{"compound": "C16H26N2O7", "space_group": "P1", "method": "r2SCAN+rVV10", "elastic constant (C45) [GPa]": -0.3, "elastic constant (C46) [GPa]": -0.5, "elastic constant (C56) [GPa]": 0.2}
{"compound": "SrPd3P", "space_group": "P4/nmm", "method": "DFT-r2SCAN", "elastic constant (C11) [GPa]": 149, "elastic constant (C12) [GPa]": 64.2, "elastic constant (C13) [GPa]": 101, "elastic constant (C33) [GPa]": 168, "elastic constant (C44) [GPa]": 43.9, "elastic constant (C66) [GPa]": 48.8}